Simulation summary

NbNi2B2 [No. 12]
functional: r2SCAN meta-GGA
bulk elastic modulus: 261 GPa

AgCuCdSiTe4 [No. 82]
functional: HSE06 hybrid DFT
calculated Eg^dir: 1.43 eV
calculated SOC-corrected band gap: 1.22 eV